Calculated properties

Within r²SCAN, Ba3InGaGe2 [Imm2, #44] is found to have a density of states at the Fermi energy of 0.37 per eV per atom. BaSr2WN4 [Pmn21, #31] was studied in r²SCAN, where its per-atom electron population of the occupied Ba(5p) states equals 5.9, its occupied Ba 5p band centre relative to the VBM equals -12.03 eV, its per-atom electron population of the occupied W(5d) states equals 3.8, its occupied W 5d band centre relative to the VBM equals -3.06 eV, its per-atom electron population of the occupied N(2p) states equals 4.5 and its occupied N 2p band centre relative to the VBM equals -1.72 eV.